First-principles data

We ran HSE06 on the (100) face of In$_2$STe$_2$ (space group Imm2, orthorhombic) (6.5 Å film) and found that its calculated lowest direct band-gap energy E$_{dir}$ is 2.367 eV.

When the (10$\bar{1}$0) face of NiAl$_5$ (space group P$\bar{3}$m1, trigonal) (9.8 Å film) is calculated with r²SCAN, the density of states N(E) averaged over approximately E$_F$ ± 0.2 eV is 0.429 states/eV per atom.

We ran mBJ on GaBP$_2$ (space group Cmmm, orthorhombic) and found that its orientationally averaged effective hole mass (harmonic average) is 0.400 m_0.

We ran HSE06 on a neutral native Cl interstitial (Cl$_\text{i}$) in argyrodite Li$_6$PO$_5$Cl (52-atom cell) and found that its calculated largest eigenvalue gap in the neighborhood of the Fermi level is 6.028 eV, its calculated HOMO-LUMO gap is 1.067 eV, its total spin moment m$_s$ of the cell is 1 μ_B and its largest on-site spin moment is 0.500 μ_B.